Computed values

Calculations on a sheet of CrMoO6 with HSEsol yield a calculated VBM–CBM gap of 2.4 eV.